As<sub>4</sub>FeMn<sub>3</sub> [P2/m]
functional: r²SCAN
EFG V<sub>zz</sub> (Fe): -6.05 ×10²¹ V/m²
quadrupole asymmetry parameter for iron: 0.83

CuFr<sub>2</sub>MnS<sub>4</sub> [Fddd]
functional: r²SCAN+rVV10
EFG V<sub>zz</sub> (Fr): 14.9 ×10²¹ V/m²
quadrupole asymmetry parameter for francium: 0.86
EFG V<sub>zz</sub> (Cu): -0.45 ×10²¹ V/m²
quadrupole asymmetry parameter for copper: 0.09
magnitude of C<sub>Q</sub>(Cu): 2.37 MHz
Cu NQR frequency ν<sub>NQR</sub> (highest line): 1.19 MHz

Ba<sub>8</sub>Sr<sub>2</sub>Zn [Immm]
functional: r²SCAN
EFG V<sub>zz</sub> (Sr): 2.88 ×10²¹ V/m²
quadrupole asymmetry parameter for strontium: 0.69
magnitude of C<sub>Q</sub>(Sr): 21.3 MHz
Sr NQR frequency ν<sub>NQR</sub> (highest line): 3.40 MHz
EFG V<sub>zz</sub> (Zn): -4.18 ×10²¹ V/m²
quadrupole asymmetry parameter for zinc: 0.74

BaCrF<sub>8</sub>Sn<sub>2</sub> [P-1]
functional: r²SCAN+U+rVV10
EFG V<sub>zz</sub> (Ba): 10.9 ×10²¹ V/m²
quadrupole asymmetry parameter for barium: 0.16
magnitude of C<sub>Q</sub>(Ba): 62.3 MHz
Ba NQR frequency ν<sub>NQR</sub> (highest line): 31.3 MHz
EFG V<sub>zz</sub> (Cr): -3.19 ×10²¹ V/m²
quadrupole asymmetry parameter for chromium: 0.81

C8H20Cl2CoN4O4 [P-1]
functional: r²SCAN+rVV10
EFG V<sub>zz</sub> (Co): 11.4 ×10²¹ V/m²
quadrupole asymmetry parameter for cobalt: 0.08
magnitude of C<sub>Q</sub>(Co): 116 MHz
Co NQR frequency ν<sub>NQR</sub> (highest line): 24.8 MHz
EFG V<sub>zz</sub> (Cl): 4.92 ×10²¹ V/m²
quadrupole asymmetry parameter for chlorine: 0.36

F<sub>4</sub>Fr<sub>2</sub>Yb [I4/mmm]
functional: r²SCAN
EFG V<sub>zz</sub> (Fr): -2.45 ×10²¹ V/m²
quadrupole asymmetry parameter for francium: 0.00

AgBTi [R-3m]
functional: r²SCAN
EFG V<sub>zz</sub> (B): 0.04 ×10²¹ V/m²
quadrupole asymmetry parameter for boron: 0.00
magnitude of C<sub>Q</sub>(B): 0.040 MHz
B NQR frequency ν<sub>NQR</sub> (highest line): 0.020 MHz

Rb2Ni3Se4 [Fddd]
functional: r²SCAN
EFG V<sub>zz</sub> (Rb): -2.60 ×10²¹ V/m²
quadrupole asymmetry parameter for rubidium: 0.82
magnitude of C<sub>Q</sub>(Rb): 8.39 MHz
Rb NQR frequency ν<sub>NQR</sub> (highest line): 4.64 MHz
EFG V<sub>zz</sub> (Se): -2.85 ×10²¹ V/m²
quadrupole asymmetry parameter for selenium: 0.59